- Ti<sub>2</sub>N (P4<sub>2</sub>/mnm), O bound to the Ti vacancy, relative to the vacancy-free host, O adjacent to 5 Ti and 2 N, H<sub>2</sub>O as O source and H<sub>2</sub> as by-product, pure Ti as reservoir for the removed Ti: r²SCAN (remark: not checked against measurements) solution energy without ZPE correction 1.59 eV, ZPE-corrected solution energy 1.37 eV
- Si<sub>40</sub>O<sub>40</sub>N<sub>18</sub>C<sub>10</sub>H<sub>14</sub> model of amorphous SiOCN with 11 at.% hydrogen, one He atom, lowest-energy site in one cell, centered 2.91 Å from the nearest atom of the pristine glass, shortest contact He–H 2.92 Å: rev-vdW-DF2 on r²SCAN+rVV10 geometries (remark: not checked against measurements; the glass is a bond-switching model) energy of solution from the gas phase (negative if energetically favourable) -0.06 eV